According to MACE-MPA-0 (machine-learned potential), the (100) surface of BaPdP (space group I41md) (6.6 Å film) has a surface energy σ of 0.82 J m⁻².
At the rVV10 level, a (0001)-oriented surface of hexagonal Li$_2$ZnSi (space group P6$_3$/mmc) (slab thickness = 8.1 Å) shows a surface energy σ of 0.52 J m⁻².
According to r2SCAN, a (110)-oriented surface of tetragonal Y$_3$Ru$_2$In (space group P4/mmm) (slab thickness = 9.7 Å) has a surface energy σ of 1.44 J m⁻².
According to PBEsol, the (10-10) surface of Al5Si (space group P-62m) (8.4 Å film) has a surface energy σ of 1.10 J m⁻².
According to HSE06, a (10$\bar{1}$0)-oriented surface of trigonal CoAuCuSn$_3$ (space group P$\bar{3}$m1) (slab thickness = 10.6 Å) (remark: doubtful: it includes the strain energy of another functional's geometry) has a surface energy σ of 0.99 J m⁻².
At the LDA level, a (100)-oriented surface of orthorhombic Cu$_2$GeS$_2$Te (space group Imm2) (slab thickness = 7.8 Å) (remark: doubtful: it includes the strain energy of another functional's geometry) shows a surface energy σ of 0.62 J m⁻².
At the r2SCAN level, the (010) surface of BaC2 (space group C2/c) (9.4 Å film) shows a surface energy σ of 0.68 J m⁻².
According to MACE-MPA-0 (machine-learned potential), the (100) surface of Fe5Ga (space group C2/m) (10.4 Å film) has a surface energy σ of 2.47 J m⁻².
At the rSCAN level, a (110)-oriented surface of orthorhombic aluminum tetraoxycarbide (space group Cmc2$_1$) (slab thickness = 9.6 Å) (remark: doubtful: it includes the strain energy of another functional's geometry) shows a surface energy σ of 2.63 J m⁻².
According to r2SCAN+D3(BJ), the (110) surface of CaSc4Ga5 (space group P4/mmm) (9.5 Å film) has a surface energy σ of 1.30 J m⁻².
At the GAM level, the (110) surface of Fe4Pd5 (space group I4/mmm) (11.3 Å film) (remark: doubtful: it includes the strain energy of another functional's geometry) shows a surface energy σ of 1.84 J m⁻².
According to N12, a (11$\bar{2}$0)-oriented surface of rhombohedral YAlCO (space group R$\bar{3}$m) (slab thickness = 8.6 Å) (remark: doubtful: it includes the strain energy of another functional's geometry) has a surface energy σ of 1.79 J m⁻².
According to MACE-MPA-0+D3(BJ) (machine-learned potential), a (100)-oriented surface of tetragonal GaAl$_4$N$_2$P$_3$ (space group I$\bar{4}$m2) (slab thickness = 7.2 Å) has a surface energy σ of 1.18 J m⁻².
According to HSE12, a (11$\bar{2}$0)-oriented surface of hexagonal TiVMo$_2$N$_4$ (space group P$\bar{6}$m2) (slab thickness = 4.2 Å) (remark: doubtful: it includes the strain energy of another functional's geometry) has a surface energy σ of 2.88 J m⁻².
According to PET-MAD-S 1.6 (machine-learned potential), a (100)-oriented surface of tetragonal Nb$_6$PtGa (space group I4/mmm) (slab thickness = 9.5 Å) has a surface energy σ of 2.17 J m⁻².
According to r2SCAN, a (10$\bar{1}$0)-oriented surface of hexagonal TiPdIn (space group P$\bar{6}$2m) (slab thickness = 4.4 Å) (remark: doubtful) has a surface energy σ of 1.41 J m⁻².